Simulation summary

HSE06 run on monoclinic ZrO2 [P21/c], Ge on Zr's site next to Nb on Zr's site, in its lowest form at each charge (remark: its two charges lie on unlike sites or axes; not checked against measurements) finished: (-/2-) level relative to the valence band maximum = 4.20 eV, dε(-1/-2)/dP, referenced to the VBM = 17 meV/GPa, pressure coefficient of the (-1/-2) transition level relative to the conduction band, as depth below the CBM = -21 meV/GPa
G0W0@r2SCAN + r2SCAN relaxation energies run on ordered Ga0.875Al0.125As [F-43m, #216], Ta-for-Ga substitution, ordered compound, not a random alloy, Wyckoff site 4a, 4 × As at d_avg = 2.46 Å (remark: spin-orbit coupling matters here, and is left out; less sure for a partly filled d or f shell; a charge may not be stable; not converged with the cell's size; not checked against measurements) finished: (2+/+) level relative to the valence band maximum = 0.38 eV
r²SCAN run on O_i in amorphous InGaZnO4 with a low mass density of 5.53 g/cm³, at a site where it rests at charge 0 as a peroxide ion, with O bonded to Zn at 1.89 Å, In at 2.10 Å, and O bonded to Ga at 1.88 Å, Zn at 2.13 Å (remark: a learned potential made the glass; not checked against measurements, and a related check on crystals missed; one site in one model) finished: (0/2-) level relative to the valence band maximum = 0.29 eV
HSE06 run on beta-trisilicon tetranitride [P6_3/m, #176], defect pair of a N monovacancy and an Al-for-Si substitution, 3-fold Si-coordinated N site, mean distance 1.73 Å, total magnetic moment 0 μB for q = +2 and 1 μB for q = +1 (remark: one charge is never the lowest (negative U)) finished: (2+/+) level relative to the valence band maximum = 1.43 eV, (2+/+) level's depth below the conduction band minimum = 4.34 eV
HSE06 run on cuprite (dicopper oxide), defect pair of a Zn-for-Cu substitution and a Cl-for-O substitution, most stable configuration of each charge state (remark: not checked against measurements) finished: (+/0) level relative to the valence band maximum = 0.72 eV, dε(+1/0)/dP, referenced to the VBM = -86 meV/GPa, pressure coefficient of the (+1/0) transition level relative to the conduction band, as depth below the CBM = 110 meV/GPa
DD-RSH-CAM + a hydrogenic model with r2SCAN's band mass run on In3AlAs4 [P-43m], Br on As's site, an ordered alloy (remark: spin-orbit coupling matters here, and is left out) finished: (2+/+) level relative to the valence band maximum = 1.13 eV, (2+/+) level's depth below the conduction band minimum = 0.02 eV, (+/0) level relative to the valence band maximum = 1.15 eV, (+/0) level's depth below the conduction band minimum = 0.00 eV
r2SCAN+rVV10 with spin–orbit coupling run on H_ad–Ru_W complex, free-standing 2H-phase WSe2 single layer (remark: the same atoms are lower as another defect; such values missed their lab check) finished: (+/0) level relative to the valence band maximum = 0.37 eV, (+/0) level's depth below the conduction band minimum = 1.05 eV, absolute (+1/0) transition level (vacuum level = 0) = -4.72 eV, (0/-) level relative to the valence band maximum = 1.15 eV, (0/-) level's depth below the conduction band minimum = 0.26 eV, absolute (0/-1) transition level (vacuum level = 0) = -3.94 eV
HSE06 on r2SCAN geometries run on amorphous La2Si2O7 with one added Ni atom, ground-state site in each structural model, averaged over models (remark: not checked against measurements; a learned potential made the glass) finished: (3+/2+) level relative to the valence band maximum = 0.83 eV, (2+/+) level relative to the valence band maximum = 2.86 eV, (+/0) level relative to the valence band maximum = 4.37 eV, (0/-) level relative to the valence band maximum = 4.69 eV
r2SCAN+rVV10 on r2SCAN geometries run on amorphous Zr2Al2O7 with one added W atom, ground-state site in each structural model, averaged over models (remark: not checked against measurements; a learned potential made the glass; an electronic state is unsure) finished: (+/0) level relative to the valence band maximum = 3.11 eV
r²SCAN run on GaN (gallium(III) nitride), defect pair of a F-for-N substitution and an As-for-N substitution, net magnetization 1 μB (q = +1), 0 μB (q = 0) (remark: one charge is never the lowest (negative U); this method missed its lab check) finished: (+/0) level relative to the valence band maximum = 1.42 eV, (+/0) level's depth below the conduction band minimum = 0.95 eV
HSE06 run on ZnTe (zinc telluride), interstitial Fe (remark: a lower state may be missing; spin-orbit coupling matters here, and is left out; less sure for a partly filled d or f shell; a charge may not be stable; this method missed its lab check) finished: (2+/+) level relative to the valence band maximum = 0.29 eV, (2+/+) level's depth below the conduction band minimum = 2.04 eV
G0W0@r2SCAN + r2SCAN relaxation energies run on ZrSiO4 (zirconium orthosilicate) [I4_1/amd, #141], Nb-for-Zr substitution (remark: less sure for a partly filled d or f shell; the host's gap may be too narrow; not converged with the cell's size; not checked against measurements) finished: (+/0) level relative to the valence band maximum = 4.08 eV
HSE06 run on 3C-carborundum, C self-interstitial, net magnetization 0 μB (q = +2), 1 μB (q = +1) finished: (2+/+) level relative to the valence band maximum = 1.06 eV, (2+/+) level's depth below the conduction band minimum = 1.17 eV
r²SCAN run on Si2N2O [Cmc21], O on N's site, net spin 1 μB at charge -2 and 0 μB at charge -3 (remark: one charge is never the lowest (negative U); this method missed its lab check) finished: (2-/3-) level relative to the valence band maximum = 5.32 eV, (2-/3-) level's depth below the conduction band minimum = 0.31 eV
DD-r2SCAN run on monoclinic gallia, Pd-for-Ga substitution, 6-fold O-coordinated Ga site, mean distance 2.00 Å, total magnetic moment 0 μB for q = +1 and 1 μB for q = 0 finished: (+/0) level relative to the valence band maximum = 2.88 eV, (+/0) level's depth below the conduction band minimum = 2.66 eV
HSE06 run on AlN (aluminium nitride), Mn-for-Al substitution, net magnetization 4 μB (q = 0), 5 μB (q = -1) finished: (0/-) level relative to the valence band maximum = 2.29 eV, (0/-) level's depth below the conduction band minimum = 3.30 eV; vs experiment: AlN (P63mc): defect level above the valence band = 2.6 eV (for Mn, deep acceptor, photoionization absorption bands)
HSE06 on r2SCAN geometries run on one Ti atom inserted into a silicon-rich a-SiN:H network containing 13% hydrogen, ground-state site in each structural model, averaged over models (remark: not checked against measurements; the glass is a bond-switching model) finished: (2+/+) level relative to the valence band maximum = 0.74 eV, (+/0) level relative to the valence band maximum = 1.44 eV
r2SCAN with HSE06 band edges run on alpha-tellurium(IV) oxide [P4_12_12, #92], Mn-for-Te substitution (remark: less sure for a partly filled d or f shell; the host's gap may be too narrow; this method missed its lab check) finished: (-/2-) level relative to the valence band maximum = 2.37 eV, (-/2-) level's depth below the conduction band minimum = 1.80 eV
r²SCAN run on HfO2 (hafnium dioxide) [Pca2_1, #29], Si-for-Hf substitution, net magnetization 1 μB (q = -1), 0 μB (q = -2) (remark: this method missed its lab check) finished: (-/2-) level relative to the valence band maximum = 4.37 eV, (-/2-) level's depth below the conduction band minimum = 0.57 eV
HISS run on InP (indium(III) phosphide), Cu-for-In substitution, net magnetization 1 μB (q = -1), 0 μB (q = -2) (remark: this method missed its lab check) finished: (-/2-) level relative to the valence band maximum = 0.78 eV, (-/2-) level's depth below the conduction band minimum = 0.95 eV
HSE06 run on an adatom of Ta on free-standing monolayer 2H-MoS2 (remark: the adatom has sunk in, nearly as a split interstitial; the same atoms are lower as another defect; such values missed their lab check) finished: (0/-) level relative to the valence band maximum = 2.07 eV, (0/-) level's depth below the conduction band minimum = 0.15 eV, absolute (0/-1) transition level (vacuum level = 0) = -4.31 eV
DD-RSH-CAM run on InAl3P4 [P-43m], Pd on In's site, an ordered alloy (remark: less sure for a partly filled d or f shell) finished: (+/0) level relative to the valence band maximum = 0.41 eV, (+/0) level's depth below the conduction band minimum = 2.14 eV, (0/-) level relative to the valence band maximum = 1.14 eV, (0/-) level's depth below the conduction band minimum = 1.41 eV, (-/2-) level relative to the valence band maximum = 1.95 eV, (-/2-) level's depth below the conduction band minimum = 0.60 eV
DD-r2SCAN run on diamond cubic Si [Fd-3m], Al on Si's site next to N on Si's site, net spin 0 μB at charge 0 and 1 μB at charge -1 finished: (0/-) level relative to the valence band maximum = 0.93 eV, (0/-) level's depth below the conduction band minimum = 0.22 eV
r2SCAN with HSE06 band edges run on ordered Mg0.25Zn0.75Se [P-43m, #215], Ta-for-Zn substitution, alloy with an ordered atomic arrangement (remark: spin-orbit coupling matters here, and is left out; less sure for a partly filled d or f shell; the host's gap may be too narrow) finished: (2+/+) level relative to the valence band maximum = 1.12 eV, (2+/+) level's depth below the conduction band minimum = 1.52 eV